Simulation summary

1. Ca2MgSe3 [Immm], (100) surface, 6.1 Å film: PET-OMat-S+D3(BJ) (machine-learned potential) surface energy γ 1.1 J/m²